Simulation summary

formula	system	theory	remark	result
gaseous SiH2I	name: iodosilyl radical	G0W0@ωB97X-D3(BJ)//ωB97X-D3(BJ)	not checked against measurements	EB of occupied level 7 (numbered from the HOMO, degenerate levels grouped) 13.2 eV; EB of occupied level 8 (numbered from the HOMO, degenerate levels grouped) 13.5 eV; EB of occupied level 9 (numbered from the HOMO, degenerate levels grouped) 17.1 eV; EB of occupied level 10 (numbered from the HOMO, degenerate levels grouped) 17.7 eV; EB of occupied level 11 (numbered from the HOMO, degenerate levels grouped) 21.7 eV
gaseous AlCl(OH)	name: chloro(hydroxo)aluminium	G0W0@ωB97X-D3(BJ)//ωB97X-D3(BJ)	not checked against measurements	EB of occupied level 7 (numbered from the HOMO, degenerate levels grouped) 13.8 eV; EB of occupied level 8 (numbered from the HOMO, degenerate levels grouped) 14.3 eV; EB of occupied level 9 (numbered from the HOMO, degenerate levels grouped) 17.7 eV; EB of occupied level 10 (numbered from the HOMO, degenerate levels grouped) 24.9 eV; EB of occupied level 11 (numbered from the HOMO, degenerate levels grouped) 30.9 eV
gaseous Ta(NtBu)H2	name: (tert-butylimido)dihydridotantalum	G0W0@ωB97X-D3(BJ)//ωB97X-D3(BJ)	not checked against measurements	EB of occupied level 7 (numbered from the HOMO, degenerate levels grouped) 12.5 eV; EB of occupied level 8 (numbered from the HOMO, degenerate levels grouped) 13.1 eV; EB of occupied level 9 (numbered from the HOMO, degenerate levels grouped) 13.9 eV; EB of occupied level 10 (numbered from the HOMO, degenerate levels grouped) 15.2 eV; EB of occupied level 11 (numbered from the HOMO, degenerate levels grouped) 15.4 eV; EB of occupied level 12 (numbered from the HOMO, degenerate levels grouped) 17.7 eV
gaseous SiHFI	name: fluoroiodosilyl radical	G0W0@ωB97X-D3(BJ)//ωB97X-D3(BJ)	not checked against measurements	EB of occupied level 7 (numbered from the HOMO, degenerate levels grouped) 15.6 eV; EB of occupied level 8 (numbered from the HOMO, degenerate levels grouped) 16.2 eV; EB of occupied level 9 (numbered from the HOMO, degenerate levels grouped) 16.5 eV; EB of occupied level 10 (numbered from the HOMO, degenerate levels grouped) 18.6 eV; EB of occupied level 11 (numbered from the HOMO, degenerate levels grouped) 18.9 eV; EB of occupied level 12 (numbered from the HOMO, degenerate levels grouped) 21.8 eV
gaseous Y(tBu)Cl2	name: (tert-butyl)dichloroyttrium	G0W0@ωB97X-D3(BJ)//ωB97X-D3(BJ)	not checked against measurements	EB of occupied level 7 (numbered from the HOMO, degenerate levels grouped) 13.7 eV; EB of occupied level 8 (numbered from the HOMO, degenerate levels grouped) 14.4 eV; EB of occupied level 9 (numbered from the HOMO, degenerate levels grouped) 15.2 eV; EB of occupied level 10 (numbered from the HOMO, degenerate levels grouped) 15.9 eV; EB of occupied level 11 (numbered from the HOMO, degenerate levels grouped) 18.2 eV; EB of occupied level 12 (numbered from the HOMO, degenerate levels grouped) 22.4 eV
gaseous MoMe5	name: pentamethylmolybdenum	G0W0@ωB97X-D3(BJ)//ωB97X-D3(BJ)	not checked against measurements	EB of occupied level 7 (numbered from the HOMO, degenerate levels grouped) 13.1 eV; EB of occupied level 8 (numbered from the HOMO, degenerate levels grouped) 13.5 eV; EB of occupied level 9 (numbered from the HOMO, degenerate levels grouped) 14.3 eV; EB of occupied level 10 (numbered from the HOMO, degenerate levels grouped) 14.8 eV; EB of occupied level 11 (numbered from the HOMO, degenerate levels grouped) 21.1 eV; EB of occupied level 12 (numbered from the HOMO, degenerate levels grouped) 21.3 eV
gaseous EtCOMe	name: 2-butanone	G0W0@ωB97X-D3(BJ)//ωB97X-D3(BJ)	-	EB of occupied level 7 (numbered from the HOMO, degenerate levels grouped) 16.3 eV; EB of occupied level 8 (numbered from the HOMO, degenerate levels grouped) 16.3 eV; EB of occupied level 9 (numbered from the HOMO, degenerate levels grouped) 17.9 eV
gaseous ZrF2Cl	name: chlorodifluorozirconium	G0W0@ωB97X-D3(BJ)//ωB97X-D3(BJ)	not checked against measurements	EB of occupied level 7 (numbered from the HOMO, degenerate levels grouped) 24.6 eV; EB of occupied level 8 (numbered from the HOMO, degenerate levels grouped) 34.7 eV; EB of occupied level 9 (numbered from the HOMO, degenerate levels grouped) 35.6 eV; EB of occupied level 10 (numbered from the HOMO, degenerate levels grouped) 38.0 eV; EB of occupied level 11 (numbered from the HOMO, degenerate levels grouped) 39.1 eV; EB of occupied level 12 (numbered from the HOMO, degenerate levels grouped) 39.2 eV
gaseous Me2SO	name: dimethyl sulfoxide	G0W0@ωB97X-D3(BJ)//ωB97X-D3(BJ)	-	EB of occupied level 7 (numbered from the HOMO, degenerate levels grouped) 15.9 eV; EB of occupied level 8 (numbered from the HOMO, degenerate levels grouped) 16.3 eV; EB of occupied level 9 (numbered from the HOMO, degenerate levels grouped) 19.9 eV
gaseous SiBr	name: bromosilylidyne radical	G0W0@ωB97X-D3(BJ)//ωB97X-D3(BJ)	not checked against measurements	EB of occupied level 7 (numbered from the HOMO, degenerate levels grouped) 24.5 eV
gaseous BMeEt	name: ethyl(methyl)boron	G0W0@ωB97X-D3(BJ)//ωB97X-D3(BJ)	not checked against measurements	EB of occupied level 7 (numbered from the HOMO, degenerate levels grouped) 14.4 eV; EB of occupied level 8 (numbered from the HOMO, degenerate levels grouped) 14.6 eV; EB of occupied level 9 (numbered from the HOMO, degenerate levels grouped) 15.3 eV; EB of occupied level 10 (numbered from the HOMO, degenerate levels grouped) 15.5 eV; EB of occupied level 11 (numbered from the HOMO, degenerate levels grouped) 15.7 eV; EB of occupied level 12 (numbered from the HOMO, degenerate levels grouped) 20.6 eV
gaseous Pt(CO)2(PH3)	name: dicarbonyl(phosphine)platinum	G0W0@ωB97X-D3(BJ)//ωB97X-D3(BJ)	not checked against measurements	EB of occupied level 7 (numbered from the HOMO, degenerate levels grouped) 14.6 eV; EB of occupied level 8 (numbered from the HOMO, degenerate levels grouped) 15.5 eV; EB of occupied level 9 (numbered from the HOMO, degenerate levels grouped) 15.7 eV; EB of occupied level 10 (numbered from the HOMO, degenerate levels grouped) 16.5 eV; EB of occupied level 11 (numbered from the HOMO, degenerate levels grouped) 18.7 eV; EB of occupied level 12 (numbered from the HOMO, degenerate levels grouped) 19.0 eV
gaseous TiCl2(NH2)	name: amidodichlorotitanium	G0W0@ωB97X-D3(BJ)//ωB97X-D3(BJ)	not checked against measurements	EB of occupied level 7 (numbered from the HOMO, degenerate levels grouped) 13.2 eV; EB of occupied level 8 (numbered from the HOMO, degenerate levels grouped) 14.1 eV; EB of occupied level 9 (numbered from the HOMO, degenerate levels grouped) 17.1 eV; EB of occupied level 10 (numbered from the HOMO, degenerate levels grouped) 24.3 eV; EB of occupied level 11 (numbered from the HOMO, degenerate levels grouped) 26.7 eV
gaseous i-C3F7CN	name: heptafluoroisobutyronitrile	G0W0@ωB97X-D3(BJ)//ωB97X-D3(BJ)	-	EB of occupied level 7 (numbered from the HOMO, degenerate levels grouped) 16.8 eV; EB of occupied level 8 (numbered from the HOMO, degenerate levels grouped) 17.2 eV; EB of occupied level 9 (numbered from the HOMO, degenerate levels grouped) 17.6 eV; EB of occupied level 10 (numbered from the HOMO, degenerate levels grouped) 18.1 eV
gaseous Ni(CO)3(PH3)	name: tricarbonyl(phosphine)nickel	G0W0@ωB97X-D3(BJ)//ωB97X-D3(BJ)	not checked against measurements	EB of occupied level 7 (numbered from the HOMO, degenerate levels grouped) 15.8 eV; EB of occupied level 8 (numbered from the HOMO, degenerate levels grouped) 16.1 eV; EB of occupied level 9 (numbered from the HOMO, degenerate levels grouped) 18.8 eV; EB of occupied level 10 (numbered from the HOMO, degenerate levels grouped) 19.0 eV; EB of occupied level 11 (numbered from the HOMO, degenerate levels grouped) 21.6 eV; EB of occupied level 12 (numbered from the HOMO, degenerate levels grouped) 34.8 eV
gaseous SnCl2(OMe)	name: dichloro(methoxo)tin	G0W0@ωB97X-D3(BJ)//ωB97X-D3(BJ)	not checked against measurements	EB of occupied level 7 (numbered from the HOMO, degenerate levels grouped) 12.3 eV; EB of occupied level 8 (numbered from the HOMO, degenerate levels grouped) 12.4 eV; EB of occupied level 9 (numbered from the HOMO, degenerate levels grouped) 12.7 eV; EB of occupied level 10 (numbered from the HOMO, degenerate levels grouped) 13.0 eV; EB of occupied level 11 (numbered from the HOMO, degenerate levels grouped) 13.5 eV; EB of occupied level 12 (numbered from the HOMO, degenerate levels grouped) 14.6 eV
gaseous Se(NH2)(NEt2)	name: amido(diethylamido)selenium	G0W0@ωB97X-D3(BJ)//ωB97X-D3(BJ)	-	EB of occupied level 7 (numbered from the HOMO, degenerate levels grouped) 13.1 eV; EB of occupied level 8 (numbered from the HOMO, degenerate levels grouped) 13.4 eV; EB of occupied level 9 (numbered from the HOMO, degenerate levels grouped) 14.2 eV; EB of occupied level 10 (numbered from the HOMO, degenerate levels grouped) 14.9 eV; EB of occupied level 11 (numbered from the HOMO, degenerate levels grouped) 15.3 eV; EB of occupied level 12 (numbered from the HOMO, degenerate levels grouped) 16.0 eV
gaseous BH3(NMe3)	name: trihydrido(trimethylamine)boron	G0W0@ωB97X-D3(BJ)//ωB97X-D3(BJ)	-	EB of occupied level 7 (numbered from the HOMO, degenerate levels grouped) 17.0 eV; EB of occupied level 8 (numbered from the HOMO, degenerate levels grouped) 18.4 eV
gaseous MoH(CO)5	name: pentacarbonylhydridomolybdenum	G0W0@ωB97X-D3(BJ)//ωB97X-D3(BJ)	not checked against measurements	EB of occupied level 7 (numbered from the HOMO, degenerate levels grouped) 14.0 eV; EB of occupied level 8 (numbered from the HOMO, degenerate levels grouped) 14.3 eV; EB of occupied level 9 (numbered from the HOMO, degenerate levels grouped) 15.2 eV; EB of occupied level 10 (numbered from the HOMO, degenerate levels grouped) 15.8 eV; EB of occupied level 11 (numbered from the HOMO, degenerate levels grouped) 16.2 eV; EB of occupied level 12 (numbered from the HOMO, degenerate levels grouped) 16.5 eV
gaseous CFClBrI	name: bromochlorofluoroiodomethane	G0W0@ωB97X-D3(BJ)//ωB97X-D3(BJ)	-	EB of occupied level 7 (numbered from the HOMO, degenerate levels grouped) 14.3 eV; EB of occupied level 8 (numbered from the HOMO, degenerate levels grouped) 17.6 eV; EB of occupied level 9 (numbered from the HOMO, degenerate levels grouped) 18.0 eV
gaseous GeOBr	name: bromooxogermanium	G0W0@ωB97X-D3(BJ)//ωB97X-D3(BJ)	not checked against measurements	EB of occupied level 7 (numbered from the HOMO, degenerate levels grouped) 12.4 eV; EB of occupied level 8 (numbered from the HOMO, degenerate levels grouped) 13.6 eV; EB of occupied level 9 (numbered from the HOMO, degenerate levels grouped) 16.2 eV; EB of occupied level 10 (numbered from the HOMO, degenerate levels grouped) 16.9 eV; EB of occupied level 11 (numbered from the HOMO, degenerate levels grouped) 24.7 eV; EB of occupied level 12 (numbered from the HOMO, degenerate levels grouped) 28.0 eV
gaseous SFBr	name: bromofluorosulfur	G0W0@ωB97X-D3(BJ)//ωB97X-D3(BJ)	not checked against measurements	EB of occupied level 7 (numbered from the HOMO, degenerate levels grouped) 22.5 eV; EB of occupied level 8 (numbered from the HOMO, degenerate levels grouped) 26.3 eV; EB of occupied level 9 (numbered from the HOMO, degenerate levels grouped) 38.1 eV
gaseous RuCl3(NH2)	name: amidotrichlororuthenium	G0W0@ωB97X-D3(BJ)//ωB97X-D3(BJ)	not checked against measurements	EB of occupied level 7 (numbered from the HOMO, degenerate levels grouped) 12.7 eV; EB of occupied level 8 (numbered from the HOMO, degenerate levels grouped) 12.8 eV; EB of occupied level 9 (numbered from the HOMO, degenerate levels grouped) 13.4 eV; EB of occupied level 10 (numbered from the HOMO, degenerate levels grouped) 13.9 eV; EB of occupied level 11 (numbered from the HOMO, degenerate levels grouped) 14.2 eV; EB of occupied level 12 (numbered from the HOMO, degenerate levels grouped) 16.1 eV
gaseous BiF2	name: bismuth difluoride	G0W0@ωB97X-D3(BJ)//ωB97X-D3(BJ)	not checked against measurements	EB of occupied level 7 (numbered from the HOMO, degenerate levels grouped) 14.5 eV; EB of occupied level 8 (numbered from the HOMO, degenerate levels grouped) 15.0 eV; EB of occupied level 9 (numbered from the HOMO, degenerate levels grouped) 19.4 eV; EB of occupied level 10 (numbered from the HOMO, degenerate levels grouped) 20.2 eV; EB of occupied level 11 (numbered from the HOMO, degenerate levels grouped) 35.0 eV
gaseous ZrH2F2	name: difluorodihydridozirconium	G0W0@ωB97X-D3(BJ)//ωB97X-D3(BJ)	not checked against measurements	EB of occupied level 7 (numbered from the HOMO, degenerate levels grouped) 38.7 eV; EB of occupied level 8 (numbered from the HOMO, degenerate levels grouped) 39.6 eV
gaseous Bi(vinyl)2	name: divinylbismuth	G0W0@ωB97X-D3(BJ)//ωB97X-D3(BJ)	not checked against measurements	EB of occupied level 7 (numbered from the HOMO, degenerate levels grouped) 13.8 eV; EB of occupied level 8 (numbered from the HOMO, degenerate levels grouped) 13.9 eV; EB of occupied level 9 (numbered from the HOMO, degenerate levels grouped) 15.2 eV; EB of occupied level 10 (numbered from the HOMO, degenerate levels grouped) 15.6 eV; EB of occupied level 11 (numbered from the HOMO, degenerate levels grouped) 17.3 eV; EB of occupied level 12 (numbered from the HOMO, degenerate levels grouped) 17.7 eV
gaseous SbHMe	name: hydrido(methyl)antimony	G0W0@ωB97X-D3(BJ)//ωB97X-D3(BJ)	not checked against measurements	EB of occupied level 7 (numbered from the HOMO, degenerate levels grouped) 17.6 eV; EB of occupied level 8 (numbered from the HOMO, degenerate levels grouped) 22.6 eV
gaseous CoO2	name: cobalt dioxide	G0W0@ωB97X-D3(BJ)//ωB97X-D3(BJ)	not checked against measurements; a ground state's spin is unsure; spin-contaminated	EB of occupied level 7 (numbered from the HOMO, degenerate levels grouped) 12.4 eV; EB of occupied level 8 (numbered from the HOMO, degenerate levels grouped) 12.4 eV; EB of occupied level 9 (numbered from the HOMO, degenerate levels grouped) 12.7 eV; EB of occupied level 10 (numbered from the HOMO, degenerate levels grouped) 13.0 eV; EB of occupied level 11 (numbered from the HOMO, degenerate levels grouped) 14.4 eV; EB of occupied level 12 (numbered from the HOMO, degenerate levels grouped) 14.4 eV
gaseous W(CO)4(NH3)	name: amminetetracarbonyltungsten	G0W0@ωB97X-D3(BJ)//ωB97X-D3(BJ)	not checked against measurements	EB of occupied level 7 (numbered from the HOMO, degenerate levels grouped) 14.4 eV; EB of occupied level 8 (numbered from the HOMO, degenerate levels grouped) 14.7 eV; EB of occupied level 9 (numbered from the HOMO, degenerate levels grouped) 15.1 eV; EB of occupied level 10 (numbered from the HOMO, degenerate levels grouped) 15.7 eV; EB of occupied level 11 (numbered from the HOMO, degenerate levels grouped) 17.6 eV; EB of occupied level 12 (numbered from the HOMO, degenerate levels grouped) 18.3 eV
gaseous Mo(allyl)3	name: tris(allyl)molybdenum	G0W0@ωB97X-D3(BJ)//ωB97X-D3(BJ)	not checked against measurements	EB of occupied level 7 (numbered from the HOMO, degenerate levels grouped) 9.2 eV; EB of occupied level 8 (numbered from the HOMO, degenerate levels grouped) 10.1 eV; EB of occupied level 9 (numbered from the HOMO, degenerate levels grouped) 10.6 eV; EB of occupied level 10 (numbered from the HOMO, degenerate levels grouped) 12.1 eV; EB of occupied level 11 (numbered from the HOMO, degenerate levels grouped) 12.8 eV; EB of occupied level 12 (numbered from the HOMO, degenerate levels grouped) 13.0 eV
gaseous AsH2(NMe2)	name: (dimethylamino)arsine	G0W0@ωB97X-D3(BJ)//ωB97X-D3(BJ)	-	EB of occupied level 7 (numbered from the HOMO, degenerate levels grouped) 15.4 eV; EB of occupied level 8 (numbered from the HOMO, degenerate levels grouped) 15.8 eV; EB of occupied level 9 (numbered from the HOMO, degenerate levels grouped) 19.2 eV
gaseous W(NtBu)2(NMe2)2	name: bis(tert-butylimido)bis(dimethylamido)tungsten (BTBMW)	G0W0@ωB97X-D3(BJ)//ωB97X-D3(BJ)	not checked against measurements	EB of occupied level 7 (numbered from the HOMO, degenerate levels grouped) 12.0 eV; EB of occupied level 8 (numbered from the HOMO, degenerate levels grouped) 12.0 eV; EB of occupied level 9 (numbered from the HOMO, degenerate levels grouped) 12.2 eV; EB of occupied level 10 (numbered from the HOMO, degenerate levels grouped) 12.8 eV; EB of occupied level 11 (numbered from the HOMO, degenerate levels grouped) 12.9 eV; EB of occupied level 12 (numbered from the HOMO, degenerate levels grouped) 12.9 eV